compound; symmetry; system; functional; remark; result
F-decorated V_O near the interface between Al2O3 and GaN(0001); -; 1.1 Å into the amorphous Al2O3 from interface 1, the Ga face, (0001), of GaN against Al2O3; HISS; "one site in one model; includes a wider rearrangement of the stack; a lower structure may be missing; not checked against measurements"; "final-minus-initial energy of the passivation reaction, exchanging atoms with molecular F2, at EF = Ev + Eg/2 of GaN -4.99 eV; passivation energy E_pass (HF in, 1/2 H2 out, negative = exothermic) at midgap Fermi level of GaN -1.95 eV"
added helium atom in amorphous Ti35Al15N50; -; mean over cells, without zero-point energy; RPBE on rescaled r²SCAN geometries; "not checked against measurements; the glass itself settled at a site, which makes this unsure; leaves out a cell with no converged saddle; for H in metallic glasses such barriers are mostly above the measured ones; a learned potential made the glass"; activation energy of the diffusion coefficient 1.93 eV
β-Ga2O3; C2/m; defect pair of a Mg substitutional on Ga and a Hf substitutional on Ga, charge +1, spin 1/2, on the Ga site with 6 O at a mean 2.00 Å and the Ga site with 6 O at a mean 2.00 Å, about C1 symmetry, nucleus: Ga with 4 O at 1.81 to 1.92 Å, 1.92 Å from the atom with the most spin; HSE06; the isotropic part lacks core polarization; "Fermi contact term for ⁶⁹Ga -75.4 MHz; dipolar hyperfine coupling T(⁶⁹Ga) (A∥ = A_iso + 2T) 2.09 MHz"
the reaction MoO2(acac)2* → MoO2(acac)* + acac* on Mo(321); -; acac: acetylacetonate; harmonic transition-state theory on RPBE//rev-vdW-DF2; "the barrier may be far too high, as the path may not begin at the reactant's lowest pose; no saddle, as the path falls straight to the products"; "log10 of the forward rate constant in s⁻¹ at 200 °C 13.0; log10 of the forward rate constant in s⁻¹ at 300 °C 13.1; log10 of the forward rate constant in s⁻¹ at 400 °C 13.1; log10 of the reverse rate constant in s⁻¹ at 300 °C, per site at unit coverages 1.0"
unmodified WO3(001) in the monoclinic phase; -; ordered monolayer of the phosphonic acid C6H2F5O3P (R-PO(OH)2 → RPO3H* + H*, R = pentafluorophenyl, H* on a surface anion), 3.69 molecules per nm², 2 per cell; BEEF-vdW on rev-vdW-DF2 geometries; "not checked against measurements; protons moved, so the layer isn't quite the equation's product"; reaction energy per molecule relative to the uncoated surface and gas-phase molecules (negative = favorable) -1.54 eV
La,Cl-codoped t-ZrO2 (P42/nmc) with 6.25% La on the cation sublattice and 3.12% Cl on the anion sublattice; -; stress-free, one quasi-random Zr30La2O62Cl2 cell; r²SCAN+rVV10; "this method missed its lab check; the tetragonal cell is distorted, and is tetragonal only on average"; relative energy (polar Pca2_1 phase = 0) 18.3 meV per formula unit
LiF(100) surface; -; ligand transfer F* + BBr3 → Br* + BFBr2, which hands Br to a top Li atom (originally bonded to 5 F), 1.18 nm² cell; r²SCAN+rVV10; "this method missed its lab check on barriers; a lower path may exist; the saddle may be that of another motion"; "activation barrier relative to the adsorbed state 0.49 eV; energy of the transition state relative to the isolated reactants -0.34 eV; reverse barrier (from the adsorbed state) 0.52 eV"
CoCp(CO)2 adsorbed on Co/Si-terminated CoSi(100) precovered with 15.4 H per nm²; -; 1.56 nm² cell; optB88-vdW//rev-vdW-DF2; the same calculation in rev-vdW-DF2 missed its lab check on clean surfaces; "adsorbate binding energy (negative = attractive) -1.49 eV; adsorption energy penalty vs. the clean surface (positive = weaker binding) 0.78 eV"
HfN; Fm-3m; interstitial Br (Br_i) diffusion, at rest Br takes a site of N and pushes that atom out; r²SCAN + harmonic transition-state theory; "not checked against measurements; the small cell strains the interstitial, raising its energy; the small cell strains the saddle, raising its energy; most of the impurity would be trapped at vacancies, so a measured diffusivity would be lower"; "log10 of the diffusion coefficient in m²/s at 100 °C -44.2; log10 of the diffusion coefficient in m²/s at 400 °C -27.7; log10 of the diffusion coefficient in m²/s at 800 °C -20.1; activation energy for diffusion from the Arrhenius slope at 400 °C 2.74 eV; common logarithm of the diffusion frequency factor D₀ in m²/s at 400 °C -7.2"
a-Al2O3 with OH coverage of 7.2 nm⁻²; -; "N atom (bonded to 2 C and Ta; one of 3 alike) of intact adsorbed Ta(NtBu)(NEt2)3, coverage 0.45 per nm²"; r²SCAN ΔSCF on r²SCAN+rVV10 geometries; "its lab check passed, but had no case like this; one small patch, and a learned potential made the glass; the surface is metastable, as it has a lower form; at best metastable, as a reacted form is lower"; N 1s BE (vs. E_vac of the adsorbate-free surface, one-point calibration to experiment) 402.17 eV
diamond cubic Si; Fd-3m; Au on Si's site next to interstitial Li, charge +1, spin 3/2, about C3v symmetry, nucleus: Si with 4 Si at 2.36 Å, 5.96 Å from the atom with the most spin, mean of 6 alike; HSE06; the ground state is unsure; "site spin magnetisation (Voronoi-cell integration) 0.033 electrons; s-orbital spin population in the atom's PAW sphere 0.002 electrons; local p-channel spin population (PAW-sphere projection) 0.014 electrons; d contribution to the site's PAW-sphere spin magnetisation 0.001 electrons"
wurtzite ZnO with Na on 4.17% of the cation sites and compensating vacancies on 2.08% of the O sites; -; stress-free, one quasi-random Zn46Na2O47 cell, lowest unconstrained path found for polarization reversal in 48 formula units; r²SCAN+rVV10; not checked against measurements; ferroelectric switching energy barrier 55.2 meV per formula unit
rutile TiO2; P42/mnm; Pd on Ti's site, charge -1, spin 1/2, about D2h symmetry, nucleus: Ti with 6 O at 1.88 to 2.01 Å, 2.91 Å from the atom with the most spin, mean of 2 alike; HSE06; hardly checked against measurements for such a metal; "⁴⁷Ti isotropic hyperfine coupling constant 1.09 MHz; ⁴⁷Ti anisotropic hyperfine coupling b (A∥ = a + 2b) 0.32 MHz"
amorphous In-Ga-Zn oxide (In:Ga:Zn = 2:1:3); -; "O atom (bonded to 4 Zn; 2.40 Å from the defect) at interstitial H (charge -1; as H on metal; nearest metals Zn at 1.9 Å, In at 1.9 Å, Zn at 2.1 Å, Zn at 2.2 Å and In at 3.4 Å)"; LAK on r²SCAN geometries; "such values missed their lab check; a learned potential made the glass; usually not the lowest form at this charge; includes a lasting rearrangement of the glass"; ¹⁷O C_Q 2.00 MHz
single Ru adatom on the Ta_0.75Mg_0.25 top layer of Ta(110); -; -; r²SCAN+rVV10; "this method missed its lab check on metal adatoms; the adatom is metastable, as it's lower once it enters or rearranges the surface; the added element's arrangement is assumed"; adatom binding energy relative to the free atom (negative = bound) -6.945 eV
the reaction HF* + O* → OH* + F* on Rh(100); -; -; harmonic transition-state theory on optB88-vdW//rev-vdW-DF2; "the same calculation in rev-vdW-DF2 missed its lab check on barriers; a lower minimum than the products' lies just after the saddle; the saddle is mainly another motion than the bond's breaking"; log10 of the reverse rate constant in s⁻¹ at 300 °C, per site at unit coverages 9.2
rhombohedral MoS2; -; Ti interstitial; HSE06; "a lower state may be missing; a less sure level; may be too deep; less sure for a partly filled d or f shell; a charge may not be stable; this method missed its lab check"; (+/0) level's depth below the conduction band minimum 0.13 eV
free-standing 2H-MoTe2 monolayer with an Mn interstitial inside the layer; -; -; HSE06; "may be a broken-symmetry spin state; such sites, shapes and spins missed their lab check"; "net spin polarization N_↑ − N_↓ in the +1 charge state 2 Bohr magnetons; net spin polarization N_↑ − N_↓ in the -2 charge state 3 Bohr magnetons"
α-cristobalite SiO2(101) with 4.9 single silanols per nm²; -; band of the antisymmetric C-H stretch of CH2 bonded to two C (2 modes per cell) at the reacting site after the step O-H* + Ir(MeCp)(chd) → O-Ir(chd)* + MeCpH (chd = 1,3-cyclohexadiene), 1.6 nm² cell; r²SCAN+rVV10; "such values missed their lab check in r2SCAN+rVV10; the product may have lower forms"; "lowest harmonic frequency in the band 3061 cm^-1; harmonic vibrational frequency of the band's highest mode 3084 cm^-1"
zinc blende GaP; F-43m; Nb substitutional on Ga, net spin 2 μB at charge 0 and 1 μB at charge -1; DD-r²SCAN; "the spin is unsure; such barriers missed their lab check, and real ones can be far lower"; ΔEb for e⁻ capture (Marcus), initial charge state 0 0.01 eV
V2AlC; P63/mmc; Mg migration by the vacancy mechanism, on Al's site, paired with a vacancy of Al; RPBE on r²SCAN geometries; not checked against measurements; binding energy of the solute–vacancy pair (positive values mean binding) -0.04 eV
H interstitial near the interface between Al2O3 and As-terminated GaAs(001); -; 1.0 Å into the GaAs from interface 2, the lower As-terminated (001) face of GaAs against Al2O3, bonded to 1 As at charge +1, bonded to 1 As at charge -1, Fermi level at the VBM of GaAs, against H2 molecules; HSE06; "one site in one model; not checked against measurements"; "E^f (q = +1) -0.63 eV; E^f (q = 0) 0.46 eV; E^f (q = -1) 1.07 eV"
adsorbed CHF3 on the hydroxylated (001) surface of monoclinic HfO2, with 7.6 bridging OH groups per nm²; -; coverage 0.95 per nm², intact; r²SCAN+rVV10; -; "shortest F(adsorbate)-Hf(surface) bond length 2.59 angstrom; largest adsorption-induced change in C-F bond length 0.040 angstrom; largest adsorption-induced change in C-H bond length -0.004 angstrom"
a single Pd adatom at an A step (with a square microfacet) of Ru(0001); -; -; PBEsol; the same calculation in r2SCAN+rVV10 missed its lab check on barriers; "upper-terrace diffusion barrier (hopping) 0.195 eV; diffusion barrier for hopping along the lower step edge 0.604 eV; Ea for step descent by hopping (initial state at the upper step edge) 0.714 eV; Ehrlich-Schwoebel (ES) barrier, hopping mechanism, as descent saddle minus terrace saddle 0.468 eV; push-out barrier for step descent, from the upper edge 1.039 eV; Ehrlich–Schwoebel barrier for exchange (step-descent saddle energy minus terrace saddle energy) 0.793 eV"